Calculated properties

HSE06 on r2SCAN geometries run on SiC (F-43m), interstitial C at the Si core of the 90° Shockley partial, Burgers vector 1/6⟨112⟩, line along ⟨110⟩, glide plane (111), core structure: glide set, with the double-period reconstruction, one defect per 12.3 Å of line (remark: the same calculation in r2SCAN missed its lab check in Si) finished: binding energy to the dislocation (positive = attractive) at a Fermi level 0.64 eV above the VBM = 3.73 eV, binding energy to the dislocation (positive = attractive) at a Fermi level 2.23 eV above the VBM = 4.40 eV
r2SCAN on PBEsol geometries run on W (Im3̄m), W-site Hf impurity at the mixed dislocation (b = 1/2⟨111⟩, character angle 71°), Burgers vector 1/2⟨111⟩, line along ⟨111⟩, glide plane (110), one defect per 8.2 Å of line (remark: this method missed its lab check) finished: dislocation binding energy Eb (Eb > 0 means attraction) = 0.77 eV
HSE06 on r2SCAN geometries run on GaAs (F4̄3m), Be interstitial at the Ga-core 30° Shockley partial dislocation, Burgers vector 1/6⟨112⟩, line along ⟨110⟩, glide plane (111), core structure: glide set, with its core atoms paired along the line, one defect per 16.0 Å of line (remark: the same calculation in r2SCAN missed its lab check in Si; the core shifts or is rebuilt, so it depends on the defects' spacing) finished: dislocation binding energy of the defect with charge 0, positive if attractive = 1.47 eV
dielectric-dependent r2SCAN hybrid on r2SCAN geometries run on Si (Fd3̄m), Pd_Si at the perfect screw dislocation, Burgers vector 1/2⟨110⟩, line along ⟨110⟩, core structure: glide set, reconstructed with a double period, one defect per 15.4 Å of line (remark: the same calculation in r2SCAN missed its lab check) finished: dislocation binding energy of the defect with charge 0, positive if attractive = 1.80 eV
r2SCAN run on ZnTe (F4̄3m), sulfur on the tellurium sublattice at the Te-core 30° Shockley partial dislocation, Burgers vector 1/6⟨112⟩, line along ⟨110⟩, glide plane (111), lowest core structure found, one defect per 17.3 Å of line (remark: this method missed its lab check in Si) finished: dislocation binding energy of the defect with charge 0, positive if attractive = 0.30 eV
r2SCAN run on AlN (P6₃mc), S substituting for N at an undissociated basal screw dislocation, Burgers vector 1/3⟨11-20⟩, line along ⟨11-20⟩, core structure: shuffle set, in the middle of a six-membered ring, one defect per 12.4 Å of line (remark: this method missed its lab check in Si) finished: dislocation binding energy of the defect with charge +1, positive if attractive = 1.23 eV
HSE06 on r2SCAN geometries run on GaN (P6₃mc), Li substituting for Ga at a c-type threading screw dislocation (TSD), Burgers vector [0001], line along [0001], lowest core structure found, one defect per 10.4 Å of line (remark: the same calculation in r2SCAN missed its lab check in Si) finished: binding energy to the dislocation (positive = attractive) at a Fermi level 1.36 eV above the VBM = 4.45 eV, binding energy to the dislocation (positive = attractive) at a Fermi level 3.07 eV above the VBM = 1.51 eV
HSE06 on r2SCAN geometries run on GaSb (F-43m), C on Sb's site at the Sb core of the 30° Shockley partial, Burgers vector 1/6⟨112⟩, line along ⟨110⟩, glide plane (111), core structure: glide set, with its core atoms paired along the line, one defect per 17.3 Å of line (remark: the same calculation in r2SCAN missed its lab check in Si; includes the potential of a charged line, which depends on the cell; an electronic state is unsure) finished: binding energy to the dislocation (positive = attractive) at a Fermi level 0.1 eV above the VBM = 0.64 eV, binding energy to the dislocation (positive = attractive) at a Fermi level 0.65 eV above the VBM = 0.64 eV
r2SCAN run on Ge (Fd3̄m), C_i at the 90° Shockley partial, Burgers vector 1/6⟨112⟩, line along ⟨110⟩, glide plane (111), core structure: glide set, with the double-period reconstruction, one defect per 16.1 Å of line (remark: this method missed its lab check in Si; the core shifts or is rebuilt, so it depends on the defects' spacing) finished: dislocation binding energy of the defect with charge 0, positive if attractive = 2.05 eV
RPBE run on Ni (Fm3̄m), tungsten replacing nickel at the pure edge (1/2)⟨110⟩ dislocation, Burgers vector 1/2⟨110⟩, line along ⟨112⟩, glide plane (111), one defect per 8.7 Å of line (remark: the same calculation in r2SCAN missed its lab check) finished: dislocation binding energy Eb (Eb > 0 means attraction) = 0.28 eV
HSE06 on r2SCAN geometries run on InP (F-43m), Te on P's site at the In core of the 30° Shockley partial, Burgers vector 1/6⟨112⟩, line along ⟨110⟩, glide plane (111), core structure: glide set, with its core atoms paired along the line, one defect per 16.7 Å of line (remark: the same calculation in r2SCAN missed its lab check in Si; includes the potential of a charged line, which depends on the cell) finished: binding energy to the dislocation (positive = attractive) at a Fermi level 0.83 eV above the VBM = 0.38 eV, binding energy to the dislocation (positive = attractive) at a Fermi level 1.33 eV above the VBM = 0.38 eV
RPBE on PBEsol geometries run on Ta (Im3̄m), H in an interstitial site at the mixed dislocation with b = (1/2)⟨111⟩ and a 71° angle between line and Burgers vector, Burgers vector 1/2⟨111⟩, line along ⟨111⟩, glide plane (110), one defect per 8.5 Å of line (remark: the same calculation in r2SCAN missed its lab check) finished: dislocation binding energy Eb (Eb > 0 means attraction) = 0.16 eV
r2SCAN on PBEsol geometries run on Al (Fm3̄m), Re solute substituting for Al at the 60° dislocation with Burgers vector 1/2⟨110⟩, Burgers vector 1/2⟨110⟩, line along ⟨110⟩, glide plane (111), one defect per 8.5 Å of line (remark: this method missed its lab check) finished: dislocation binding energy Eb (Eb > 0 means attraction) = 0.08 eV
r2SCAN run on AlSb (F4̄3m), Zn interstitial at the Sb-core 30° Shockley partial dislocation, Burgers vector 1/6⟨112⟩, line along ⟨110⟩, glide plane (111), core structure: glide set, with its core atoms paired along the line, one defect per 17.5 Å of line (remark: this method missed its lab check in Si) finished: binding energy to the dislocation (positive = attractive) at a Fermi level 0.14 eV above the VBM = 1.16 eV, binding energy to the dislocation (positive = attractive) at a Fermi level 0.78 eV above the VBM = 1.41 eV
HSE06 on r2SCAN geometries run on AlAs (F-43m), Mn on Al's site at the As core of the 90° Shockley partial, Burgers vector 1/6⟨112⟩, line along ⟨110⟩, glide plane (111), core structure: glide set, with the double-period reconstruction, one defect per 16.1 Å of line (remark: the same calculation in r2SCAN missed its lab check in Si; includes the potential of a charged line, which depends on the cell) finished: binding energy to the dislocation (positive = attractive) at a Fermi level 0.77 eV above the VBM = 0.83 eV, binding energy to the dislocation (positive = attractive) at a Fermi level 1.45 eV above the VBM = 0.83 eV
r2SCAN run on BP (F4̄3m), indium on the boron sublattice at the B-core 30° Shockley partial dislocation, Burgers vector 1/6⟨112⟩, line along ⟨110⟩, glide plane (111), core structure: glide set, with its core atoms paired along the line, one defect per 12.8 Å of line (remark: this method missed its lab check in Si) finished: binding energy to the dislocation (positive = attractive) at a Fermi level 0.15 eV above the VBM = 1.27 eV, binding energy to the dislocation (positive = attractive) at a Fermi level 1.15 eV above the VBM = 1.27 eV
PBEsol run on Ir (Fm3̄m), yttrium replacing iridium at the pure edge (1/2)⟨110⟩ dislocation, Burgers vector 1/2⟨110⟩, line along ⟨112⟩, glide plane (111), one defect per 9.4 Å of line (remark: the same calculation in r2SCAN missed its lab check in other metals) finished: dislocation binding energy Eb (Eb > 0 means attraction) = 3.40 eV
r2SCAN run on ZnO (P6₃mc), substitutional Al on the Zn site at a mixed-type threading dislocation with b = a + c, Burgers vector 1/3⟨11-23⟩, line along [0001], glide plane (1-100), lowest core structure found, one defect per 10.4 Å of line (remark: this method missed its lab check in Si; the core shifts or is rebuilt, so it depends on the defects' spacing; may not be converged with the cell's size) finished: binding energy to the dislocation (positive = attractive) at a Fermi level 0.11 eV above the VBM = 0.42 eV, binding energy to the dislocation (positive = attractive) at a Fermi level 1.19 eV above the VBM = 0.42 eV